| Compound | Space group | Theory | Result |
|---|---|---|---|
| Ba2Sr4N3I3 | P-3m1 | r²SCAN + spin-orbit coupling | r2SCAN gap with the coupling 1.28 eV |
| RbInS2 | I4/mcm | r²SCAN+rVV10 | bulk modulus 29 GPa |